formula  space group  functional  cell volume per atom [Å³/atom]
AlF6Sc  No. 225  r2SCAN meta-GGA  13.9
ordered Hg0.5Zn0.5SnS2  No. 12  DFT (PBEsol)  21.4